- Cr(C6H4O2)(H2O)4⁺ (aq), octahedral, quartet, ligand bound by 2 phenolic O; ligand, in any protonation state: catecholate: ωB97M-V/SMD//B3LYP-D4 with no outer waters Wiberg bond order from Cr to the ligand's phenolic O 0.58, minimum Cr–water Wiberg bond order 0.26, highest WBI among the Cr–H2O bonds 0.31